dried a-SiO2 slab with a free OH coverage of 1.4 nm⁻² and strained Si exposed at the surface, surface Si atom (bonded to 3 O, and to C of the adsorbate; 1.3 Å below the adsorbate-free surface's top heavy atom) beside reacted hexafluorobutadiene (inserted into a surface Si-O bond), coverage 0.69 per nm²
functional: r2SCAN+rVV10
remark: one small patch, and a learned potential made the glass; the surface is metastable, as it has a lower form; other products may be lower
minimum Si–O bond length: 1.62 Å
maximum bond distance r_max(Si–O): 1.65 Å
surface–adsorbate Si–C bond length: 1.91 Å